Calculated properties

Calculations on a sheet of NbBSe [R-3m] (2 layers) with DFT (LDA) yield a calculated band gap of 0.00 eV. With hybrid DFT (HSE06), we obtain for a neutral Cu vacancy defect in Y3Cu2Ga7 [C2/m, No. 12] (36-atom cell) a density of states within about 0.4 eV of the Fermi level of 0.292 states/eV per atom. Calculations on a Cl substitutional on Te in CaLaCuSe2Te [Cmcm, No. 63] (1 in 6) with MACE-MPA-0 (machine-learned potential) yield a substitution energy of -0.45 eV. Calculations on NbSn5 [Pmma, No. 51] with DFT (r2SCAN) yield a lattice constant a of 9.887 Å, a lattice constant b of 4.082 Å and a lattice constant c of 7.384 Å.